In2SiGeO7 (P2_1) by DD-r2SCANH → calculated energy gap 5.8 eV
MoBa3O6 (R-3) by mBEEF → volume per atom 18 Å³/atom